Simulation summary

When high quartz (SiO₂) (external pressure of 4 GPa) is calculated with HSEsol, the computed energy gap is 7.46 eV. When SiO2 (amorphous) at ambient pressure is measured, the band gap is 9.1 eV.
When LiPNF (space group R3m) is calculated with PBE0@PBE, the computed energy gap is 3.12 eV.
When Sc₃InN₄ (space group C2/m) (under biaxial strain of -1.5% in the (001) plane, other dimensions fixed) is calculated with LDA, the computed energy gap is 0.86 eV.
We ran PBE0@PBE on CaMgTe₂ (space group P3m1) and found that its computed energy gap is 3.78 eV.
We ran HSE06 on GaN and found that its computed energy gap is 3.24 eV. Experiment gives it a band gap of 3.4 eV (wurtzite, at Γ).
When BaMg₂Bi₂ (space group P3̄m1) ((0001)-plane biaxial strain: +3%) is calculated with PBE0, the computed energy gap is 1.38 eV.
We ran GGA-PBEsol on Bi₂InGaO₆ (space group P6̄m2) and found that its computed energy gap is 1.28 eV.
When trigonal Se (space group P3₂21) (+1.6% strain along [112̄0], no Poisson relaxation) is calculated with r²SCAN+D3(BJ), the computed energy gap is 0.66 eV. Measurements on unstrained Se (P3121) find a band gap of 1.85 eV (300 K).